Simulation summary

La6AuAg2 (P-3m1), (10-11) surface, 8.5 Å film
functional: LDA
calculated electronic band gap: 0.00 eV

Sc$_{2}$InF$_{7}$ (Cmmm, no. 65)
functional: vdW-DF-C09
calculated electronic band gap: 3.53 eV

Au4LaMgZn2 (R-3m)
functional: r2SCAN
calculated electronic band gap: 0.00 eV

Cs$_{2}$ZnSnTe$_{4}$ (I-42m, no. 121), (100) slab, 9.0 Å thick layer
functional: r2SCAN
calculated electronic band gap: 1.69 eV

MoRu$_{2}$Ni$_{2}$ (I4mm, no. 107), (110) slab, 5.5 Å thick layer
functional: HSE06
calculated electronic band gap: 0.00 eV

LaCr$_{2}$P$_{2}$ (I4/mmm, no. 139)
functional: HSE03
calculated electronic band gap: 0.00 eV

Rb$_{2}$PdN$_{2}$O$_{4}$Cl$_{2}$ (Cmce, no. 64), (100) slab, 7.6 Å thick layer
functional: HSE06
calculated electronic band gap: 3.58 eV

Cu$_{4}$HfZrSe$_{6}$ (Pm, no. 6)
functional: HSE06+D3(BJ)
calculated electronic band gap: 1.08 eV